Computed values

OsO2 (P42/mnm), -4.5% biaxial strain in the (110) plane by DFT-PBEsol → strain normal to the (110) plane 2.650 %
RhO2 (P42/mnm), -1.5% biaxial strain in the (110) plane by DFT-PBEsol → strain normal to the (110) plane 0.847 %
beta-cristobalite SiO2 (I-42d), -3% biaxial strain in the (110) plane by DFT-r2SCAN (remark: doubtful) → strain normal to the (110) plane 0.413 %
ordered Ga0.5Al0.5P (P-4m2, #115), +3.6% biaxial strain parallel to (110) by DFT-PBEsol (remark: doubtful) → strain normal to the (110) plane -3.616 %
tetragonal CsO2 (I4/mmm, #139), +1% biaxial strain parallel to (110) by DFT-r2SCAN → strain normal to the (110) plane -0.287 %
SiTa2 (I4/mcm, #140), +1% biaxial strain parallel to (110) by DFT-PBEsol → strain normal to the (110) plane -0.717 %
KLiSe (P4/nmm, #129), -0.75% biaxial strain parallel to (110) by DFT-PBEsol → strain normal to the (110) plane 0.378 %